First-principles data

| Formula | Symmetry | System | Method | Remark | Result |
|---|---|---|---|---|---|
| amorphous Al2O3 with 7.2 OH per nm² | - | reaction [C4H4N]* + MoO2Cl2 → Cl* + [C4H4N]MoO2Cl at a full inhibitor layer of pyrrole (bound by pyrrole + OH* → C4H4N* + H2O; 2.7 per nm²), less one molecule per cell,, 1.11 nm² cell | optB88-vdW//r²SCAN+rVV10 | not checked against measurements; one patch of a glass that a learned potential made; the slab has a lower form | ΔE_rxn (separated reactants → adsorbed products) -0.02 eV; overall reaction energy, separated reactants to separated products 0.40 eV |
| TiN | Fm3̄m, #225 | migration of the silicon interstitial | r²SCAN | - | QB(Si, TS) from Bader charge analysis 2.71 e; magnetic moment of Si at the transition state 0.0 μB; saddle-point relaxation volume 19.9 Å3; closest Si-N contact in the saddle-point configuration 1.67 Å; closest Si-Ti contact in the saddle-point configuration 2.08 Å |
| isolated Y atom on defective free-standing ML 1T-PtS₂ (one V_S, upper S sublayer) | - | at the saddle point for penetration through the sheet | r²SCAN+rVV10 | - | height above the mid-plane of the sheet 0.71 Å; QTAIM charge of Y 1.96 e; μ_Y (Hirshfeld) 0.04 μB; total spin moment M_tot 1 μB; shortest Y-S distance 2.65 Å; shortest Y-Pt distance 2.75 Å |
| pristine (010) facet of Pnma NiSi (smallest lattice constant b) | - | Ni atom (bonded to 8 C) of intact adsorbed NiCp2, θ = 0.89 nm⁻² | r²SCAN on r²SCAN+rVV10 geometries | the thin slab distorts; the surface is metastable, as it has a lower form; partly dissociated, with a bond stretched by over 18% | ground-state Bader charge of Ni 0.60 e |
| ML GeSe (structure type: SnS) | - | at -2% strain along the armchair axis with the other axis held, in a form with no polar shift, on the polar form's lattice | LDA | not checked against measurements | total energy minus that of the polar form 11.19 meV per 4-atom cell |
| gas-phase dissociative electron attachment e⁻ + IrCp(C2H4) → Ir(C2H4) + Cp⁻ | - | - | CCSD(T)//ωB97X-D3(BJ) | not checked against measurements | 0 K thermochemical threshold energy 2.15 eV |
| amorphous SiO₂ surface with 1.4 free OH/nm² | - | etch step (*O)2SiF2 + H2O(g) → (*O)SiF2(OH) + *OH (H2O breaking the Si-O back bond; once the site has reacted with 1 HF), fourfold-coordinated Si, initially 1.58/1.58 Å from its F neighbors and 1.59/1.60 Å from its O neighbors, 1.60 Å bond dissociates, 1.45 nm² simulation cell | RPBE//r²SCAN+rVV10 | not checked against measurements; one patch of a glass that a learned potential made; one site of one small amorphous model; the surface is metastable, as it has a lower form | energy of adsorption before reaction (negative = favourable) 0.15 eV; reaction energy from separated reactants to product 0.27 eV; reaction energy ΔE at the best site identified (product minus isolated reactants) -0.50 eV |
| Er-doped wurtzite GaN with Er on 8.33% of cation sites | - | stress-free, one Ga₄₄Er₄N₄₈ SQS, homogeneous ferroelectric reversal along the path through the layered-hexagonal nonpolar reference | LDA | not checked against measurements | ΔEsw (switching barrier) 408.4 meV per formula unit; energy of the switched state referenced to the as-built state, dopants staying on the same sites 0.2 meV per formula unit; Psp (half the switching charge along c) 130.2 μC/cm2 |
| gas-phase reaction CoF2 + NH3 → CoF(NH2) + HF | - | - | ωB97M(2)//PBE0-D3(BJ) | not checked against measurements | heat of reaction at 298 K (ΔH, negative if exothermic) 59.4 kJ mol⁻¹ |
| low-density a-InGaZnO₄ (ρ = 5.53 g/cm³) | - | Ga atom (bonded to 4 O; 3.97 Å from the defect) at an O vacancy (charge 0; the missing O was bonded to 1 In, 1 Ga and 1 Zn; nearest metals Zn at 2.2 Å, In at 2.2 Å, Ga at 2.6 Å, Zn at 3.2 Å and Zn at 3.3 Å) | r²SCAN | not checked against measurements; a learned potential made the glass; it may ionize in a larger cell; with the core hole its sign may differ | initial-state chemical shift of the Ga 1s binding energy from its mean in the defect-free film -0.29 eV; ΔEB(Ga 1s, initial state) with respect to the same site in the defect-free cell -0.13 eV |
| a free-standing (001) film of 3 cation layers cut from tetragonal (P42/nmc) HfO2 | - | indexed on a 3.6 × 3.6 × 5.2 Å cell, bare, held to its symmetry | one-shot HSE06 on r²SCAN+rVV10 orbitals and geometries | not checked against measurements; keeps its phase only while its symmetry is held; the k-mesh can miss a band edge | ionisation energy (mean of both faces) 8.46 eV; mean electron affinity of the two faces 2.90 eV; calculated electronic band gap (counting any surface states) 5.57 eV |
| gas-phase dissociative ionization e⁻ + Mo(cod)(CO)4 → Mo(CO)4 + cod⁺ + 2 e⁻ | - | cod: 1,5-cyclooctadiene | ωB97M-V//ωB97X-D3(BJ) | not checked against measurements | 0 K thermochemical threshold energy 10.89 eV |
| the reaction Ta(N(CH3)2)5(g) + 2 SiH3CH3(g) → TaSi2(s) + 5 HCN(g) + 9/2 H2(g) + 7 CH4(g) | - | - | rev-vdW-DF2 | this method missed its lab check, putting depositions too far uphill | electronic energy of reaction 5.26 eV; ΔG_rxn (200 °C, each gas at 1 bar) -4.93 eV; ΔG_rxn (300 °C, each gas at 1 bar) -6.78 eV; ΔG_rxn (400 °C, each gas at 1 bar) -8.64 eV |
| Si(100)-2×1 with the dangling bond of every dimer atom saturated by one F | - | etch step (*Si)SiF3 + Cl2(g) → *SiCl + SiClF3(g) (Cl2 breaking the last Si-Si back bond; once the site has reacted with 2 F2), cell area 1.18 nm² | r²SCAN+rVV10 | may include the relief of strain in an etched pit | ΔZPE of reaction (isolated reactants to isolated products) 0.02 eV |
| BH₂Cl on Cu(111) | - | - | RPBE//rev-vdW-DF2 | the same calculation in rev-vdW-DF2 missed its lab check | adsorbate binding energy (negative = attractive) -0.25 eV; E_form (ref. BH₃(g), HCl(g), H₂(g)) -1.13 eV |
| tetragonal ZrO₂ | - | silver at the zirconium position (Ag_Zr) | G0W0 from r²SCAN + r²SCAN relaxation energies | less sure for a partly filled d or f shell; a charge may not be stable; the host's gap may be too narrow; not converged with the cell's size; not checked against measurements | (+1/0) donor level above the valence band 1.35 eV; acceptor ionization energy (0/-1) 1.38 eV |
| uncovered (0001) face of ruthenium | - | band of the Mo-O stretch of O bonded to Mo and Ru (one mode per cell) at the reacting site after the step MoO2Cl2 → MoOCl2* + O*, 1.0 nm² surface cell | GGA-PBEsol | such values missed their lab check in r2SCAN+rVV10; the product may have lower forms | vibrational frequency in the harmonic approximation 787 cm^-1 |
| perovskite BaTiO₃:N,F (1 N_O + 1 F_O per 8 f.u.) | - | most stable configuration found, fully relaxed, monoclinic Cm, pseudocubic a ≤ b ≤ c | r²SCAN+rVV10 | this method missed its lab check; the cell is polar, so this may be a frozen ferroelectric's response | soft-mode frequency ωs in the a direction 100 cm^-1; wavenumber of the soft transverse optical phonon polarised along b 100 cm^-1; soft-mode frequency along the c axis 162 cm^-1; soft-mode dielectric strength normalised to the sum over all polar phonons (E ∥ a) 0.11; ratio of the soft-mode dielectric strength to the ionic permittivity along b 0.11; relative contribution of the soft mode to the lattice dielectric constant along c 0.15 |
| aqueous cleavage of the Si-As bond of SiH2(OH)-AsH2 (a cluster model of arsenic-doped silicon) by HF2⁻ | - | 3 additional explicit water molecules, 1 M etchant, associative mechanism | ωB97M-V/SMD//B3LYP-D4 | this method missed its lab check | electronic energy of the reactant complex relative to the isolated reactants -35.7 kJ mol⁻¹; electronic energy of TS1 (Si–F bond formation) relative to the isolated reactants -12.2 kJ mol⁻¹; electronic energy of INT (adduct) relative to infinitely separated reactants -27.0 kJ mol⁻¹; electronic energy of the second transition state (Si–As bond breaking with hydrogen transfer) with respect to the isolated reactants -12.1 kJ mol⁻¹; electronic energy ΔE of the product complex referenced to the free reactants -132.3 kJ mol⁻¹ |
| B-doped wurtzite Al₀.₇₅Sc₀.₂₅N with B on 8.33% of cation sites | - | (0001) film, +3% biaxial strain, one Al₃₂Sc₁₂B₄N₄₈ SQS | r²SCAN+rVV10 | - | mean Born effective charge of N, ⊥ c -2.68 e; average Born effective charge of N along the c axis -2.94 e |
| Mo3Al | Pm-3n | free-standing 0.6 nm diameter [111] nanowire, 16 atoms per repeat, as Al4Mo12, 300 K, current along the wire | r²SCAN | not checked against measurements; magnetic here, unlike the bulk, perhaps spuriously; functionals differ widely on its moments; its moments gain little, and may vanish with more k-points | ballistic conductance for a Fermi level shift of -0.2 eV 1.36 G₀; ballistic conductance for a Fermi level shift of -0.1 eV 0.581 G₀; ballistic conductance for a Fermi level shift of +0.1 eV 0.653 G₀; ballistic conductance for a Fermi level shift of +0.2 eV 0.802 G₀ |
| 4H-SiC | P6₃mc, #186 | cobalt at the carbon position (Co_C), 4H polytype, C k site, charge state -1, off-site Co resembling an interstitial-vacancy pair, free-carrier scattering neglected, directionally averaged | PBEsol (partly with r²SCAN force constants) + T-matrix and Boltzmann transport | the same calculation in r2SCAN missed its lab check on dopants that give free carriers; the defect's scattering is probably a little low; from a small supercell, whose images affect the defect strongly | n_defect for a 10% reduction in κL at 300 K 1.4e+18 cm^-3; n_defect for a 50% reduction in κL at 300 K 2.7e+19 cm^-3 |
| the reactant complex of the gas-phase reaction HfI4 + Si(CH3)(OSiH3)3 → Hf(CH3)I3 + SiI(OSiH3)3 | - | singlet; second reactant: a molecular model of a methyl; surface modeled: a low-k organosilicate | ωB97X-D3(BJ) | - | entropy change from the isolated reactants at 298 K and 1 bar -197.3 J/(mol K); r_Hf–O (extra reactant–reactant bond) 2.24 Å; Hf-O MBO (additional reactant–reactant bond) 0.35; sum of Hirshfeld atomic charges Σq over the fragment from reactant 1 -0.10 e |
| NH₂/NH-terminated β-Si₃N₄(0001) (6.0 NH₂ nm⁻², 6.0 NH nm⁻²) | - | band of the N-H stretch of hydrogen-bonded NH2 bonded to two Si (the higher in wavenumber of 2 such; one mode per cell) at the reacting site after the step N-H* + MoF6 → N-MoF5* + HF, 1.5 nm² surface cell | r²SCAN+rVV10 | such values missed their lab check in r2SCAN+rVV10; the product may have lower forms; rough for a hydrogen-bonded group | band position with Morse anharmonic correction 2771 cm^-1 |
| layer of F(ads) on (Mo,N)-terminated β-Mo₂N(001) | - | supercell area of 1.08 nm² | rev-vdW-DF2 | - | work function of the adsorbate-covered surface at 0.9 per nm² 4.49 eV; average Bader charge per adsorbate at a coverage of 0.9 nm⁻² -0.67 e; work function of the adsorbate-covered surface at 3.7 per nm² 5.53 eV; average Bader charge per adsorbate at a coverage of 3.7 nm⁻² -0.64 e; work function of the adsorbate-covered surface at 5.6 per nm² 6.20 eV; average Bader charge per adsorbate at a coverage of 5.6 nm⁻² -0.62 e |
| gaseous nBu | - | name: butyl radical | r²SCAN-D4//ωB97X-D3(BJ) | this method's mean absolute error is over its lab check's limit; the ion is at best metastable | electron affinity (adiabatic) -0.19 eV |
| O-doped wurtzite Al₀.₇₅Sc₀.₂₅N with O on 6.25% of anion sites and charge-compensating vacancies on 2.08% of cation sites | - | (0001) film, -2% biaxial strain, one Al₃₅Sc₁₂N₄₅O₃ SQS | r²SCAN+rVV10 | not checked against measurements | static dielectric constant perpendicular to c at fixed strain 8.65; c-axis static dielectric constant, strain-clamped 10.82 |
| adsorbed SiH on the Ru/Si-terminated (110) surface of CsCl-type RuSi | - | supercell area of 0.97 nm² | rev-vdW-DF2 | not checked against measurements; the surface itself rearranges | ΔEf per adsorbate at 6.2 nm^-2 vs. SiH₄(g) and H₂(g), mean -0.69 eV; ΔEf per adsorbate at 10.3 nm^-2 vs. SiH₄(g) and H₂(g), mean -0.53 eV; ΔEf per adsorbate at 12.3 nm^-2 vs. SiH₄(g) and H₂(g), mean -0.38 eV; ΔEf per adsorbate at 14.4 nm^-2 vs. SiH₄(g) and H₂(g), mean -0.29 eV; ΔEf per adsorbate at 16.5 nm^-2 vs. SiH₄(g) and H₂(g), mean -0.12 eV |
| gaseous SiClI3 | - | name: chlorotriiodosilane | binary-encounter-Bethe (BEB) theory on Hartree-Fock orbitals with an ωB97M-V threshold | not checked against measurements | maximum of the total ionization cross section σ_ion(E) for electron collisions 20.5 Å²; energy of the electron-impact ionisation cross-section maximum 58 eV |
| Si₀.₅Ge₀.₅(100)-(2×1), with one H on each dimer atom | - | etch step (*Ge)2(*SiH)Ge(OH) + H2O(g) + H2O(g) → (*Ge)2Ge(OH)2 + *SiH2 + H2O(g) (H2O breaking the Ge-Si dimer bond, with a second H2O as the proton's relay), 1.22 nm² supercell | rev-vdW-DF2//r²SCAN+rVV10 | not checked against measurements; one random arrangement of the alloy | coadsorption energy of the two molecules before reaction (negative = bound) -0.82 eV; overall reaction energy, separated reactants to separated products -0.30 eV; ΔE_rxn (separated reactants → adsorbed products, before desorption) -0.51 eV; reaction energy of the product desorption step 0.22 eV |
| gaseous Si(OH)(OEt)3 | - | name: triethoxy(hydroxy)silane | r²SCAN-D4//ωB97X-D3(BJ) | not checked against measurements | VIE 9.21 eV; IE_ad 8.96 eV |
| Ge(100) 2×1 with both atoms of every dimer bearing one Cl | - | etch step (*Ge)2GeCl2 + Cl2(g) → (*Ge)GeCl3 + *GeCl (Cl2 breaking the Ge-Ge back bond; once the site has reacted with 1 Cl2), 1.28 nm² supercell | HSE06-D3(BJ)//r²SCAN+rVV10 | not checked against measurements; includes the strain of a crowded layer | adsorption energy of the reactant in the initial state, negative when bound -0.24 eV; reaction energy from the separated reactants to the product -2.10 eV |